r2SCAN meta-GGA predicts that the (11-20) surface of LuYO3 [P3m1] has an E_surf of 1.67 J/m2.
r2SCAN meta-GGA predicts that the (11-20) surface of Co6Si2B [P-62m] has an E_surf of 2.33 J/m2.
r2SCAN meta-GGA gives the (310) face of columbite-type magnesium metavanadate [Pbcn, no. 60] an E_surf of 0.68 J/m2.
r2SCAN meta-GGA predicts that the (10-12) face of hexagonal Ir2B3 [P6_3/mmc, no. 194] has an E_surf of 1.87 J/m2.
r2SCAN meta-GGA predicts that the (40-1) face of monoclinic Bi12CoIn3O28 [C2, no. 5] (no spin) (remark: may be polar) has an E_surf of 0.71 J/m2.
DFT (PBEsol) gives the (310) surface of BaRuGa3 [Pm-3m] an E_surf of 1.19 J/m2.
r2SCAN meta-GGA gives the (100) surface of PdAl [P213] an E_surf of 1.52 J/m2.
r2SCAN+rVV10 gives the (211) face of cubic Cs2HgTe [Fm-3m, no. 225] (remark: perhaps lowered by a distortion) an E_surf of 0.32 J/m2.
r2SCAN+rVV10 gives the (10-12) face of trigonal InGeTe3 [P-31m, no. 162] an E_surf of 0.28 J/m2.
r2SCAN meta-GGA gives the (01-1) face of triclinic Mn4Fe3Ga2 [P-1, no. 2] an E_surf of 1.73 J/m2.
r2SCAN+U gives the (10-1) surface of La2FeGaO6 [P21/c] an E_surf of 1.29 J/m2.
r2SCAN+rVV10 gives the (110) face of tetragonal LiGaSnSe4 [I-4, no. 82] (remark: perhaps lowered by a distortion) an E_surf of 0.60 J/m2.